Simulation summary

AgCu2PS4 (Pmn21), +0.8% strain applied along the [010] axis | DFT-PBEsol | theoretical bandgap: 1.08 eV
Cu2ZrP2 (P-3m1), fixed Cu2ZrAs2 cell | DFT-r2SCAN | theoretical bandgap: 0.00 eV
Pb2Sn2SeTe3 (R-3m) | DFT-r2SCAN | formation energy: -0.41 eV per atom
Y3BiO (Pm-3m) | DFT-PBEsol | density of states within about 0.4 eV of the Fermi energy: 0.965 states/eV per atom | Γ-point frequency of the computational cell's topmost phonon branch: 356.8 cm⁻¹